Within DFT (PBEsol), Ag substituting for Cu in TaNb4Cu4Si4 (I4/m) (1 in 8) is found to have a substitution energy of 0.93 eV. Ni_Ru in SRO (I4/mcm) (1 in 8) was studied in DFT (PBEsol) (remark: doubtful), where its substitution energy equals 0.35 eV.